Q: What does GGA-PBE give for Ti2GeSi3 in C2, monoclinic?
A: The average DOS within approximately ±0.2 eV of the Fermi level is 0.360 states/eV per atom.

Q: What does revPBE give for BaSrRu2O6 in Imm2, orthorhombic?
A: The average DOS within approximately ±0.2 eV of the Fermi level is 0.403 states/eV per atom, the spin polarisation near the Fermi level is -41.35 % and the highest spin moment of any atom is 1.253 μ_B.